α-quartz SiO2 (P3221), C on O's site next to Mg on Si's site, charge 0, spin 1, about C1 symmetry, nucleus: Mg with 4 O at 1.84 to 2.21 Å, part of the defect, 2.84 Å from the atom with the most spin / r2SCAN on HSE06 geometries (remark: the ground state is unsure; the isotropic part lacks core polarization) / isotropic ²⁵Mg hyperfine coupling a: -1.48 MHz / axial ²⁵Mg hyperfine coupling b (A∥ = a + 2b): -0.22 MHz
MgO, H–H complex (Hᵢ–Hᵢ), charge +1, spin 1/2, about D2h symmetry, nucleus: Mg with 6 O at 2.06 to 2.14 Å and 1 H at 2.31 Å, 2.14 Å from the atom with the most spin, mean of 4 alike / PBEsol on HSE06 geometries (remark: this charge is never the stable one; the isotropic part lacks core polarization) / isotropic ²⁵Mg hyperfine coupling a: 0.83 MHz / axial ²⁵Mg hyperfine coupling b (A∥ = a + 2b): -0.15 MHz